Computed values

Crystal, Symmetry, System, Theory, Remark, Result
monoclinic GeH₂Cl₂, C2/m, -, r2SCANh+SOC, -, calculated bandgap 3.59 eV
tetragonal Y₄CGe₂, I4/mmm, -, SevenNet-l3i5 (machine-learned potential), -, GH 36.85 GPa; polycrystalline Young's modulus (Hill) 94.45 GPa; C11 155.2 GPa; C12 24.73 GPa; C13 34.80 GPa; C33 149.0 GPa
RbKCu2C4, P-4m2, at 4 GPa, MGGAC, -, harmonic mean of the directional hole effective masses 3.154 m0
triclinic MnMg₂N₃, P1̄, -, HSE06, -, calculated bandgap 2.05 eV
cubic IrSrBa₂Se₆, Fm3̄m, -, HSE06, "doubtful: a missing or small moment may come from starting with too little spin, or none", calculated bandgap 0.00 eV
Rb2SeBr6, Fm-3m, on the lattice of Rb2SeCl6, PBEsol, -, GH 15.11 GPa; polycrystalline Young's modulus (Hill) 39.75 GPa; C11 48.70 GPa; C12 29.53 GPa; C44 20.50 GPa
monoclinic WPbBa₂O₆, C2/m, -, r2SCAN, -, bulk modulus B0 111 GPa
rhombohedral GaBP₂, R3m, -, PET-OMat-S (machine-learned potential), -, GH 69.52 GPa; polycrystalline Young's modulus (Hill) 170.7 GPa; C11 190.4 GPa; C12 48.08 GPa; C13 53.33 GPa; C33 258.3 GPa
monoclinic NiN₄H₆O₄, C2/m, at 2 GPa, revPBE0, -, lowest photon energy hν with α ≥ 10 μm⁻¹ 5.041 eV; 589 nm reflectivity 8.460 %; refractive index n (λ = 589 nm) 1.820; extinction coefficient at 589 nm 0.000; refractive index n (λ = 193 nm) 1.971; extinction coefficient at 193 nm 1.044
orthorhombic AlCu₅AgRh, Pmm2, -, PBEsol+DMFT, -, largest paramagnetic-state d-shell local moment at long times 0.095 μ_B; largest instantaneous d-electron local moment 1.117 μ_B; quasiparticle mass enhancement factor m*/mb 1.086
tetragonal InGaPAs, I4̄m2, -, evGW@r2SCAN, -, calculated bandgap 1.10 eV
trigonal VWTa₂S₈, P3m1, -, r2SCAN+rVV10, -, volume 18.8 Å³ per atom
tetragonal AgCrZr₂, P4/mmm, (001) in-plane biaxial strain of +2%, r2SCAN, -, density of states within about 0.2 eV of the Fermi energy 0.935 states/eV per atom; avg. Fermi velocity vF 3.247 10⁵ m/s; average in-plane stress (tensile positive) 1.779 GPa
orthorhombic lead metaantimonate, Pmma, -, HSE06, -, calculated smallest direct gap 4.011 eV
orthorhombic CaTa₃N, Cmcm, -, PBEsol, without LO-TO splitting, highest phonon wavenumber at q = 0 (without LO–TO splitting) 722 cm-1
monoclinic Sc₃SbSe₂Te₄, Pm, -, HSE06+D3, doubtful, extinction coefficient at 589 nm 0.140
rhombohedral VAuS₂, R3̄m, at 20 GPa, WC, -, calculated bandgap 0.00 eV
Sr2NiSeO6, I4/m, on the lattice of Sr2NiTeO6, HSE06, -, calculated bandgap 2.19 eV
monoclinic SnMg₃Si₂O₈, C2/m, (100) in-plane biaxial strain of -1%, r2SCAN, -, harmonic mean of the directional hole effective masses 2.431 m0; elastic strain energy 1.681 meV/atom; average in-plane stress (tensile positive) -2.005 GPa
tetragonal Co₈Pt, I4/mmm, -, PET-OMat-S (machine-learned potential), -, GH 93.14 GPa; polycrystalline Young's modulus (Hill) 236.1 GPa; C11 324.2 GPa; C12 54.41 GPa; C13 132.0 GPa; C33 239.0 GPa
tetragonal InCs₂H₅, P4/mmm, +2% uniaxial strain parallel to [110], r2SCAN, -, calculated smallest direct gap 2.384 eV
Li2TlCl5, I4mm, -, HSE06, -, E_f -1.26 eV per atom
rhombohedral TiAl₂MnO₆, R3, (0001) in-plane biaxial strain of -1%, r2SCAN, not the ground state, volume 9.4 Å³ per atom
Al4N3P, Amm2, -, PBEsol, -, "density of states within about 0.2 eV of the Fermi energy 0.077 states/eV per atom; GH 76.01 GPa; polycrystalline Young's modulus (Hill) 194.8 GPa; ν_VRH 0.281; Vickers hardness (empirical model) 11.48 GPa; speed of sound (longitudinal, polycrystalline) 9.167 km s⁻¹"